W2AlB2 (tungsten aluminum boride) (Pmmn, no. 59); DFT (r2SCAN); ρ: 12.50 g/cm^3; E_compound − E_competing phases: 9 meV atom⁻¹; cohesive energy (E_coh): 6.72 eV per atom; D(EF): 0.23 per eV per atom
LaB6H (P4/mmm, no. 123); DFT (r2SCAN); ρ: 4.56 g/cm^3; cohesive energy (E_coh): 5.78 eV per atom; D(EF): 0.071 per eV per atom
ferroelectric lithium niobate; DFT (r2SCAN); ρ: 4.64 g/cm^3; cohesive energy (E_coh): 6.10 eV per atom [experiment: density 4.64 g/cm³ (298 K)]
Y2Sc6Hf3S9 (yttrium scandium hafnium sulfide) (Cm, no. 8); DFT (r2SCAN); ρ: 5.19 g/cm^3; E_compound − E_competing phases: 132 meV atom⁻¹; cohesive energy (E_coh): 5.67 eV per atom; D(EF): 0.31 per eV per atom
Ti2CuSb3 (titanium copper antimonide) (P-4m2, no. 115); DFT (r2SCAN); ρ: 7.35 g/cm^3; E_compound − E_competing phases: 71 meV atom⁻¹; cohesive energy (E_coh): 3.81 eV per atom; D(EF): 0.61 per eV per atom
CuNbO3 (C2/c); DFT (r2SCAN); ρ: 4.71 g/cm^3; E_compound − E_competing phases: 47 meV atom⁻¹; cohesive energy (E_coh): 5.90 eV per atom
V-Ni-Pt compound V2NiPt5 (P4/mmm, no. 123); DFT (r2SCAN); ρ: 16.58 g/cm^3; E_compound − E_competing phases: 20 meV atom⁻¹; cohesive energy (E_coh): 5.79 eV per atom; D(EF): 0.79 per eV per atom
Mn2Co4Cu3CsO12 (P-1, no. 2); r²SCAN+U; ρ: 5.35 g/cm^3; E_compound − E_competing phases: 17 meV atom⁻¹
Li3SrAlO4 (P-1); r²SCAN+rVV10; ρ: 3.45 g/cm^3; E_compound − E_competing phases: 1 meV atom⁻¹; cohesive energy (E_coh): 5.13 eV per atom
Hg3Sc7N6 (P-3m1); DFT (r2SCAN); ρ: 7.42 g/cm^3; E_compound − E_competing phases: 17 meV atom⁻¹; cohesive energy (E_coh): 5.33 eV per atom; D(EF): 0.28 per eV per atom
InAgLu22Ba12O48 (P1, no. 1); DFT (r2SCAN); ρ: 8.58 g/cm^3; E_compound − E_competing phases: 59 meV atom⁻¹; cohesive energy (E_coh): 6.47 eV per atom
W5Mo2Te14 (tungsten molybdenum telluride) (Ama2, no. 40); r²SCAN+rVV10; ρ: 8.50 g/cm^3; E_compound − E_competing phases: 41 meV atom⁻¹; cohesive energy (E_coh): 4.37 eV per atom